Computed values

WC gives cubic GdZn₂ (space group Fd3̄m, cubic) a density of states within about 0.2 eV of the Fermi energy of 0.594 states/eV per atom and a largest atomic spin magnetic moment of 7.219 μ_B.

r2SCAN+SOC gives monoclinic In₄Al₂Ba₃ (space group C2/m, monoclinic) (pressure: 6 GPa) a density of states within about 0.2 eV of the Fermi energy of 0.442 states/eV per atom.

PBEsol+SOC predicts that tetragonal Ga₃AgEu (space group I4mm, tetragonal) (remark: not the ground state) has a density of states within about 0.2 eV of the Fermi energy of 1.113 states/eV per atom, a largest atomic spin magnetic moment of 6.472 μ_B and a largest absolute orbital contribution to an atom's magnetic moment of 0.423 μ_B.

mBEEF gives tetragonal ZnAu₂LaGe (space group P4/nmm, tetragonal) (remark: doubtful) a density of states within about 0.2 eV of the Fermi energy of 0.521 states/eV per atom.